Simulation summary

O10 Pa4 Ra1 in I4/mmm by DFT (r2SCAN) => DOS at the Fermi level (SOC included) 0.51 per eV per atom
Y2Ru5SnB2 in P4/mbm by DFT (r2SCAN) => DOS at the Fermi level (SOC included) 0.76 per eV per atom
Al3 Ir1 Ni2 Zr3 in P-62m by DFT (r2SCAN) => DOS at the Fermi level (SOC included) 0.66 per eV per atom, atomization energy per atom with SOC 5.53 eV/atom
Au12 Cu2 Zn5 in C2/m by DFT (r2SCAN) => DOS at the Fermi level (SOC included) 0.30 per eV per atom
Au1 Ba2 Cu1 P2 in P-6m2 by r2SCAN+rVV10 => DOS at the Fermi level (SOC included) 0.13 per eV per atom
Ge3 Sb3 Y10 in P-62m by DFT (r2SCAN) => DOS at the Fermi level (SOC included) 0.62 per eV per atom
In2 Ir1 La5 in Pbam by DFT (r2SCAN) => DOS at the Fermi level (SOC included) 0.93 per eV per atom
Al3 Hf2 in Fdd2 by DFT (r2SCAN) => DOS at the Fermi level (SOC included) 0.45 per eV per atom, atomization energy per atom with SOC 5.05 eV/atom
Ni12 Pt3 Zn1 in P4/mmm by DFT (r2SCAN) => DOS at the Fermi level (SOC included) 1.04 per eV per atom, atomization energy per atom with SOC 4.57 eV/atom
Ga5 La1 Pt3 in Pnma by DFT (r2SCAN) => DOS at the Fermi level (SOC included) 0.34 per eV per atom
Au1 Mg2 Ni1 in P4/mmm by DFT (r2SCAN) => DOS at the Fermi level (SOC included) 0.38 per eV per atom
Bi1 Mn2 Ni9 in P4/mmm by DFT (r2SCAN) => DOS at the Fermi level (SOC included) 0.52 per eV per atom